Simulation summary

a BaEu$_{2}$NiO$_{5}$(100) slab in Immm, No. 71 (3.8 Å thick film) was studied in GGA-PBEsol, where its calculated energy gap equals 0.0 eV.
KCuS in Pnma, No. 62 was studied in GGA-PBEsol, where its enthalpy of formation equals -0.7 eV atom⁻¹.